Calculations on trigonal GaSc2La3Te9 (space group P31m) with vdW-DF2 (remark: doubtful: it includes the strain energy of another functional's geometry) yield a mixing energy relative to LaScTe3 and LaGaTe3 in the P3m1 structure of 6.234 meV per atom.